Calculated properties

At the r2SCAN level, TlGeVCl₆ (P312) shows an elastic constant C11 of 33.68 GPa, an elastic constant C12 of 29.94 GPa, an elastic constant C13 of 14.03 GPa and an elastic constant C33 of 19.75 GPa. At the PBEsol level, Ti₄Nb₄Rh (I4/mmm) (remark: doubtful: the cell is unstable against strain in DFT) shows an elastic constant C11 of 234.8 GPa, an elastic constant C12 of 107.1 GPa, an elastic constant C13 of 130.0 GPa, an elastic constant C33 of 219.0 GPa and an elastic constant C44 of 18.41 GPa. According to HSE06, ZrVN₂ (P3m1) (remark: doubtful: the result may have an error that comes from the set-up or the analysis) has an elastic constant C11 of -2788 GPa and an elastic constant C12 of 3438 GPa. At the PET-OMat-S (machine-learned potential) level, BaSrPdAl (R3m) shows an elastic constant C11 of 22.50 GPa, an elastic constant C12 of 7.57 GPa, an elastic constant C13 of -8.73 GPa, an elastic constant C33 of -8.09 GPa and an elastic constant C44 of -0.51 GPa. According to PET-OMAD-S (machine-learned potential), Zr₂Mo₂C₃ (R3m) has an elastic constant C11 of 364.8 GPa, an elastic constant C12 of 124.9 GPa, an elastic constant C13 of 158.5 GPa, an elastic constant C33 of 350.7 GPa and an elastic constant C44 of -5.08 GPa. At the PBEsol level, CsCuBr3 (I4/mmm) shows an elastic constant C11 of 38.00 GPa, an elastic constant C12 of 13.22 GPa, an elastic constant C13 of 6.94 GPa, an elastic constant C33 of 27.50 GPa and an elastic constant C44 of 9.84 GPa. At the MACE-MPA-0 (machine-learned potential) level, TiPd7Cu4 (P-3m1) shows an elastic constant C11 of 231.0 GPa, an elastic constant C12 of 122.0 GPa, an elastic constant C13 of 80.74 GPa, an elastic constant C33 of 271.5 GPa and an elastic constant C44 of 29.99 GPa. At the PET-OMat-S (machine-learned potential) level, Zr₃Ir (Pm3̄n) (remark: doubtful: the cell is unstable against strain in DFT) shows an elastic constant C11 of 206.5 GPa, an elastic constant C12 of 104.3 GPa and an elastic constant C44 of -1.43 GPa. According to PET-MAD-S 1.6 (machine-learned potential), SrCu₃Si₂ (P6₃/mmc) has an elastic constant C11 of -31.77 GPa, an elastic constant C12 of 288.7 GPa, an elastic constant C13 of 38.07 GPa, an elastic constant C33 of 134.7 GPa and an elastic constant C44 of 14.24 GPa. At the PET-OMat-S (machine-learned potential) level, In₆TeSe₂S₁₂ (I4/m) shows an elastic constant C11 of 39.10 GPa, an elastic constant C12 of -10.25 GPa, an elastic constant C13 of 4.60 GPa, an elastic constant C33 of 73.93 GPa, an elastic constant C44 of -19.28 GPa and a highest zone-centre vibration of the computed cell of 337.8 cm⁻¹. According to PET-MAD-S 1.6 (machine-learned potential), La₂RuSi (R3m) has an elastic constant C11 of 54.74 GPa, an elastic constant C12 of 71.65 GPa, an elastic constant C13 of 24.14 GPa, an elastic constant C33 of 89.60 GPa and an elastic constant C44 of 17.29 GPa. At the PBEsol level, Ag₂ZnSiO₄ (I4̄) (remark: doubtful: the cell is unstable against strain in DFT) shows an elastic constant C11 of 120.9 GPa, an elastic constant C12 of 148.7 GPa, an elastic constant C13 of 106.3 GPa, an elastic constant C33 of 128.1 GPa and an elastic constant C44 of -24.70 GPa.